Computed values

a-Al2O3 with an OH site density of 7.2 sites/nm², reaction O-H* + Zr(NMe2)4 → O-Zr(NMe2)3* + HNMe2 (Zr(NMe2)4 = tetrakis(dimethylamido)zirconium), 1.11 nm² cell; HSE06-D3(BJ)//r²SCAN+rVV10 (remark: r2SCAN+rVV10 missed its lab check on barriers; crowded by its periodic images; includes a surface proton's move; one patch of a glass that a learned potential made; the slab has a lower form); activation barrier relative to the adsorbed state 0.24 eV
Ag in Fm-3m, In-Zn complex formed by replacing two Ag atoms with one In and one Zn, 108-site supercell, 4.13 Å apart, on lattice sites 4.11 Å apart, sharing 4 host neighbours; RPBE on rescaled r²SCAN geometries (remark: the same calculation in r2SCAN missed its lab check on indium's pairs in Cu and Ag); binding energy of the complex (positive if association is favoured) 0.000 eV
Mo in Im-3m, under a constant hydrostatic pressure of 4 GPa, in tension along [100], other stresses relaxed, stress and strain counted from the hydrostatic state; DFT-r2SCAN; length of the most stretched Mo–Mo bond at 0% tensile strain 3.136 Å; length of the most stretched Mo–Mo bond at 1% tensile strain 3.168 Å; length of the most stretched Mo–Mo bond at 2.5% tensile strain 3.215 Å; length of the most stretched Mo–Mo bond at 5% tensile strain 3.293 Å; length of the most stretched Mo–Mo bond at 7.5% tensile strain 3.371 Å; length of the most stretched Mo–Mo bond at 10% tensile strain 3.450 Å
InGaZnO4 in P2/m, Zn on Ga's site next to Zn on Ga's site, Ga and Zn ordered in rows, charge +1, spin 3/2, about Cs symmetry, nucleus: In with 6 O at 2.15 to 2.23 Å, 6.59 Å from the atom with the most spin; DFT-HSE06 (remark: the isotropic part lacks core polarization); ¹¹⁵In isotropic hyperfine constant -15.8 MHz; ¹¹⁵In dipolar hyperfine coupling T (A∥ = A_iso + 2T) 0.23 MHz